Compound & Case & Method & Remark & Binding energy of O relative to a free O atom (positive if bound), charge state -1 before and after binding [eV] & Binding energy relative to an isolated O atom with the Fermi level at the conduction band minimum of In0.5Ga0.5As (positive = bound) [eV] \\
\hline
a Ga dangling bond (backed by two As and one O) with added O near the interface of Al2O3 on cation-terminated In0.5Ga0.5As(001) & 0.4 Å into the In0.5Ga0.5As from interface 1, the upper cation-terminated (001) face of In0.5Ga0.5As against Al2O3 & HISS & one site in one model; the site was built around H, so may be tight; a lower structure may be missing; the passivant also bonds to other atoms; includes a wider rearrangement of the stack; not checked against measurements & 5.54 & 5.03 \\